Simulation summary

Calculations on RuCp2 adsorbed on bare NiSi(010), in the setting Pnma, whose b is the shortest axis (coverage 0.89 per nm², reacted: 2 of its C on 1 Si, its Ru on 1 Si, rearranged, and in the adsorbate 1 Ru-C and 1 C-H bonds opened and 1 Ru-H bond formed) with vdW-DF2 (remark: not checked against measurements; the thin slab distorts; the surface is metastable, as it has a lower form; other products may be lower) yield a reactive adsorption energy from the gas (negative if exothermic) of -0.41 eV. With B2GP-PLYP-D3(BJ)//ωB97X-D3(BJ), we obtain for the gas-phase ion-pair formation e⁻ + RhCp(chd) → RhCp⁻ + chd⁺ + e⁻ (chd: 1,3-cyclohexadiene) (remark: not checked against measurements; the double hybrid and the other functionals disagree) an E_th (thermochemical, 0 K) of 11.27 eV. Calculations on H sitting interstitially at the (211) twin boundary in MoSi2 (C11b structure) (most stable site, solute coverage of 1 atom per 0.85 nm²) with r2SCAN yield a shortest H–Mo interatomic distance involving the solute of 1.94 angstrom, a shortest H–Si interatomic distance involving the solute of 2.35 angstrom, a Bader partial charge of the H impurity atom of -0.31 e and a Voronoi atomic volume of segregated H of 9.6 Å3. Calculations on the third transition state (TS3) on the pathway in which HF2⁻ attacks Si(OH)3-SnH3 (a cluster representing SiGeSn) in water and cleaves its Si–Sn bond (3 further explicit waters, etchant at 1 mol/L, associative path; at this point: H transfer) with ωB97M-V/SMD//B3LYP-D4 yield a partial charge on the central Si from IAO population analysis of 1.99 e and a net atomic charge of the leaving Sn from IAO population analysis of 0.12 e. Calculations on a pair made of the Si vacancy and a H interstitial defect in zinc-blende GeSi (an ordered alloy, charge -2, spin 1/2, about Cs symmetry, nucleus: H with 1 Ge at 1.54 Å, part of the defect, 2.69 Å from the atom with the most spin) with DD-PBE0 on HSE06 geometries yield an isotropic ¹H HFCC a_iso of -1.05 MHz, a ¹H anisotropic hyperfine constant b (A∥ = a + 2b) of -1.56 MHz and an atomic spin population (Voronoi partitioning) of 0.028 electrons. With HSE06, we obtain for a Mg interstitial defect in sinoite (N2OSi2) (in the lowest-lying minimum on its diffusion path) (remark: not checked against measurements) a relaxation volume in charge state +2 with the Fermi level at the valence band maximum of -11.5 Å3 and an Ω_rel for q = +2 with E_F at the conduction-band minimum of 7.0 Å3. Calculations on gaseous HNSi (name: iminosilylene) with ωB97M-V//ωB97X-D3(BJ) (remark: not checked against measurements; more diffuse functions might bind the anion more; the ion is at best metastable) yield a first VDE of the corresponding monoanion of 0.14 eV. Calculations on TiCl4 adsorbed on a full inhibitor layer of acetylacetone (enol) (bound by Hacac + NH2* → C5H7O2* + NH3; 3.4 per nm²) on a-Si3N4 with 4.3 NH2/nm² and 4.3 NH/nm² (supercell area 1.16 nm², p_gas = 10 Pa) with transition-state theory on ωB97M-V//r²SCAN+rVV10 (remark: not checked against measurements; one patch of a glass that a learned potential made; the slab has a lower form; with estimated vibrations) yield a log₁₀ of the equilibrium fractional surface coverage of the undissociated molecule at 250 °C, reactions excluded of -4.2. Calculations on a single Cu adatom at a B step (with a triangular microfacet), with Mn in every second site of its edge, of Cu(111) with transition-state theory on PBEsol (remark: the same calculation in r2SCAN+rVV10 missed its lab check on barriers; the added element's arrangement is assumed) yield a per-path rate constant for hopping along the foot of the step at 25 °C of 11000 s⁻¹, a per-path rate constant for hopping along the foot of the step at 100 °C of 520000 s⁻¹, a per-path rate constant for hopping along the foot of the step at 250 °C of 4.3e+07 s⁻¹ and a per-path rate constant for hopping along the foot of the step at 400 °C of 4.9e+08 s⁻¹. Calculations on one added water molecule (whole or as two hydroxyls) in amorphous In-Zn oxide (In:Zn = 1:1) (at a site beside a void where it rests at charge 0 as two hydroxyls, with O bonded to Zn at 1.95 Å, Zn at 2.12 Å, In at 2.15 Å, and O bonded to Zn at 2.01 Å, Zn at 2.14 Å, Zn at 2.23 Å) with r2SCAN (remark: a learned potential made the glass; not checked against measurements, and a related check on crystals missed; one site in one model; includes a lasting rearrangement of the glass) yield a reaction energy for dissociation of the molecule into two hydroxyls of -0.32 eV. Calculations on gaseous NH3 with PBE0-D3(BJ) yield a permanent electric dipole moment of 1.52 D, a HOMO energy of -7.71 eV, a calculated HOMO–LUMO separation of 7.44 eV, an E_ZPE of 90.6 kJ mol⁻¹ and a molar entropy in the standard state at 298 K of 192 J/(mol K). Calculations on polar orthorhombic (Pca21) HfO2 with Sn on 12.5% of the cation sites (no applied stress, one SQS realization with cell contents Hf28Sn4O64) with r2SCAN (remark: not checked against measurements) yield an a-axis length of 5.267 angstrom, a b of 5.024 angstrom and a c of 5.066 angstrom. With B2GP-PLYP-D3(BJ)//ωB97X-D3(BJ), we obtain for gaseous Mo(C6H6)(CO)⁻ (doublet, anion of: (benzene)(carbonyl)molybdenum) a ΔE_el(doublet → quartet) of 0.51 eV. With r²SCAN + Landauer transport, we obtain for copper at the Σ5 [001](210) symmetrical tilt grain boundary in fcc aluminum (solute in interstitial positions, 1.12 per nm² of boundary area) (remark: this method missed its lab check on pure metals' clean boundaries; may not be converged) an excess specific resistance relative to the clean boundary of -0.005 fΩ m², an ASR (area-specific resistance) of 0.432 fΩ m², an average probability of electron reflection of 37.9 % and a specific Landauer conductance (per unit area) of 0.8773 ×10¹⁵ S/m². Calculations on a substitutional Mg impurity at the Al site in w-AlN (lowest formation energy configuration for each q) with HSE06 (remark: not checked against measurements) yield a lowest eigenvalue of the elastic dipole tensor in charge state 0 (positive for lattice expansion) of 2.9 eV, an intermediate eigenvalue of the elastic dipole tensor in charge state 0 (positive for lattice expansion) of 9.6 eV and a P_1 in the 0 charge state (elastic dipole principal values ordered P_1 ≥ P_2 ≥ P_3, positive for dilatation of the crystal) of 9.6 eV. Calculations on wurtzite AlN with 25% Be and 25% Si on the cation sublattice (no applied stress, one SQS realization with cell contents Al24Be12Si12N48) with LDA (remark: not checked against measurements) yield an a-axis length of 2.982 angstrom and a c of 4.795 angstrom. Calculations on a pair made of a F interstitial defect and a F interstitial defect in low quartz (O2Si) (charge -1, spin 1/2, about C1 symmetry, nucleus: F with 1 Si at 1.70 Å, part of the defect, 2.46 Å from the atom with the most spin) with DD-PBE0 on HSE06 geometries (remark: this charge is never the stable one; HSE06, which gave the structure, may spread the hole too far) yield an isotropic ¹⁹F hyperfine coupling constant of -25.8 MHz, a ¹⁹F axial hyperfine parameter (A∥ − a_iso)/2 of 4.76 MHz and an atomic spin population (Voronoi partitioning) of -0.003 electrons. Calculations on the Os vacancy in OsSi (Pm-3m, cubic) with r²SCAN + transition-state theory with r²SCAN vibrations (remark: this method missed its lab check on diffusion in compounds; uses lower magnetic states in which it wasn't relaxed; an unusually small prefactor, for which the harmonic approximation is untested) yield a lg D of the migrating defect, D in cm² s⁻¹, 300 °C of -43.8. With optB88-vdW//r²SCAN+rVV10, we obtain for the reaction AlMe3 → AlMe2* + Me* (AlMe3 = trimethylaluminium) on clean TiN(100) surface (1.16 nm² supercell) (remark: not checked against measurements) a reaction energy to the adsorbed products, relative to the separated reactants of -0.78 eV. Calculations on an O atom (bonded to 1 In and 2 Ga; 2.95 Å from the defect) at an O vacancy holding one H (charge -1; as H on metal; the missing O was bonded to 1 In, 2 Ga and 1 Zn; nearest metals Zn at 1.5 Å, Ga at 1.8 Å, Ga at 2.1 Å, Zn at 2.6 Å and In at 3.6 Å) in amorphous 2:3:1 indium-gallium-zinc oxide with LAK on r²SCAN geometries (remark: such values missed their lab check; a learned potential made the glass; metals trap two of the electrons, and in HSE06 such forms are almost never as stable as charge +1) yield a NQCC C_Q for ¹⁷O of 2.86 MHz. Calculations on a C atom (bonded to O and 2 C) of intact adsorbed hexafluoroacetylacetone (enol) on bare m-ZrO2(-111) surface (θ = 0.75 nm⁻²) with r²SCAN on r²SCAN+rVV10 geometries (remark: at best metastable, as a reacted form is lower) yield a ground-state Bader charge of C of 0.65 e, a q_Bader(C) with the core hole (hole charge included) of -0.43 e and an increase in the adsorbate's Bader electron population with the core hole (an overestimate of the charge transfer) of 0.23. With ωB97X-D3(BJ), we obtain for the gas-phase formation of Rh(SiHCl2)(PF3)2 and HCl from RhCl(PF3)2 and SiH2Cl2 by silylation an entropy of the singlet transition state for step 1 of 2 relative to the separated reactants at 298 K and 1 bar of -192.7 J/(mol K) and a zero-point energy contribution to the transition-state enthalpy relative to the separated reactants (singlet pathway, step 1 of 2) of 2.1 kJ mol⁻¹. Calculations on the reaction Si-N + H2O → Si-OH + H-N of one molecule with one Si-N bond in Hf2Si2O5N2 with an amorphous structure (at one 1.69 Å bond picked as typical, with the attacked Si bonded to 3 O and 1 N, and the leaving N to 2 Si and 1 Hf at angles of 121° and 139° to the bond) with rev-vdW-DF2 on r²SCAN+rVV10 geometries (remark: barely checked against measurements; a learned potential made the glass; other bonds change too; probably about 0.2 eV too low, to judge by coupled cluster on molecules; the search is unsure in glasses with a metal; includes the molecule's move from another atom, where it may react more easily; the attacked bond doesn't fully break) yield an E_a (from the molecule's lowest state next to the bond) of 2.19 eV. With RPBE//rev-vdW-DF2, we obtain for the reaction C2H2* → 2 CH* on Rh(111) precovered with 4.0 I per nm² (1.01 nm² cell) (remark: not checked against measurements) a ΔE of reaction with adsorbates at infinite separation of -0.44 eV. Calculations on the gas-phase ligand exchange MoCl5 + SiH2I2 → MoCl4I + SiH2ClI with transition-state theory with Eckart tunneling on ωB97M-V//ωB97X-D3(BJ) (remark: not checked against measurements) yield a log₁₀[k_∞(100 °C)/(cm³ molec⁻¹ s⁻¹)] of -25.1, a log₁₀[k_∞(200 °C)/(cm³ molec⁻¹ s⁻¹)] of -23.1, a log₁₀[k_∞(300 °C)/(cm³ molec⁻¹ s⁻¹)] of -21.8 and a log₁₀[k_∞(400 °C)/(cm³ molec⁻¹ s⁻¹)] of -20.9. Calculations on LuGa3 (Pm-3m) (r2SCAN structure) with r2SCAN yield a mean Fermi velocity v_F of 10.4 ×10⁵ m/s. With r²SCAN-D4//rev-vdW-DF2, we obtain for gaseous MnC5O5 in the saturated vapor over solid Mn2(CO)10 (C2/c molecular crystal with 2 formula units in the primitive unit cell) (remark: the same calculation in rev-vdW-DF2 missed its lab check on differences between like compounds; melting and decomposition are ignored; this method overstates metal-organics' vapor pressures, on average over tenfold) a gas-phase mole fraction at the 1 Torr saturation temperature of 1.5e-07. With HSE06-D3(BJ)//r²SCAN+rVV10, we obtain for the reaction [C4H9O3P]H* + HfCl4 → [C4H9O3P]HfCl3* + HCl at a full inhibitor layer of butylphosphonic acid (bound by BuPO3H2 + OH* → PC4H10O3* + H2O; 3.4 per nm²), less one molecule per cell, on amorphous MoO3 slab with a surface OH density of 4.1 per nm², modeling the native oxide on molybdenum (1.46 nm² supercell) (remark: not checked against measurements; a structure isn't fully relaxed; one patch of a glass that a learned potential made; the reference layer relaxed to a lower form) a reaction energy from the separated reactants to the separated products of -1.26 eV. Calculations on the gas-phase formation of In(SiH3)F2 and SiH3F from InF3 and Si2H6 by silylation with transition-state theory with Eckart tunneling on ωB97M-V//ωB97X-D3(BJ) (remark: not checked against measurements) yield a log10 of the per-collision reaction probability at 100 °C in the high-pressure limit of -7.1, a log10 of the per-collision reaction probability at 200 °C in the high-pressure limit of -6.7, a log10 of the per-collision reaction probability at 300 °C in the high-pressure limit of -6.4 and a log10 of the per-collision reaction probability at 400 °C in the high-pressure limit of -6.2. Calculations on the bcc W(110)/F/bcc W(110) junction with 12.3 F atoms per nm² (stacking from bottom to top, close-packed rows parallel) with PBEsol (remark: the same calculation in r2SCAN missed its lab check; an idealized interface; the parted faces rebuild) yield an interface-stack work of separation, weakest plane of 1.58 J/m^2. Calculations on the gas-phase reaction GaMe2Cl + NH3 → GaMe2(NH2) + HCl with CCSD(T)//PBE0-D3(BJ) (remark: not checked against measurements) yield a heat of reaction at 298 K (ΔH, negative if exothermic) of 80.0 kJ mol⁻¹. With ωB97X-D3(BJ), we obtain for gaseous Fe(CO)3(SMe2)⁻ (doublet, anion of: tricarbonyl(dimethyl sulfide)iron) a largest C–Fe–S bond angle of 116 °.